Simulation summary

formula & symmetry & case & functional & remark & result \\
\hline
orthorhombic Al3Si5N9O & Pbcm & - & GGA-PBEsol & - & hole mass (harmonic mean over directions) 1.270 m_e \\
orthorhombic WO3 & Pbcn & +3.6% uniaxial deformation along [001], cell otherwise fixed & GGA-PBEsol & doubtful: the cell isn't fully relaxed & hole mass (harmonic mean over directions) 1.702 m_e; energy relative to the unstrained cell 4.774 meV/atom; uniaxial stress, positive in tension 3.561 GPa \\
cubic AuIF6 & Fm-3m & - & GGA-PBEsol & - & hole mass (harmonic mean over directions) 0.486 m_e; shear modulus (Hill average) 0.54 GPa; Young's modulus (Hill average) 1.61 GPa; energy relative to the Immm structure 0.010 meV/atom; Poisson's ratio (Hill average) 0.493 \\
monoclinic SrBa2PbTe4 & P2/m & - & WC & - & hole mass (harmonic mean over directions) 0.503 m_e \\
hexagonal LaSH & P-6m2 & P = 3 GPa & PBEsol+D3(BJ) & - & hole mass (harmonic mean over directions) 0.393 m_e \\
hexagonal Xe & P63/mmc & - & rev-vdW-DF2 & - & hole mass (harmonic mean over directions) 1.550 m_e \\
monoclinic Pd2GeS6 & C2/m & - & rev-vdW-DF2 & - & hole mass (harmonic mean over directions) 0.907 m_e; median energy of the optical transitions 2.254 eV \\
monoclinic Cs4Rb4ZnHgBi4 & C2/m & P = 0.5 GPa & HSE06 & doubtful & hole mass (harmonic mean over directions) 1.128 m_e \\
C4Br2F6Te & C2/c & at 3 GPa & r2SCAN+D3(BJ) & - & hole mass (harmonic mean over directions) 1.637 m_e \\
YCuS2 & C2/m & on the lattice of YCuSe2 & HSE12s & doubtful & hole mass (harmonic mean over directions) 1.176 m_e \\
C6H8B2O4 & P-1 & - & mTASK & doubtful & hole mass (harmonic mean over directions) 1.956 m_e \\
KRhSe2 & R-3m & -2% uniaxial strain along [0001] & GGA-PBEsol & - & hole mass (harmonic mean over directions) 1.111 m_e; energy relative to the unstrained cell 1.559 meV/atom; uniaxial stress, positive in tension -1.048 GPa \\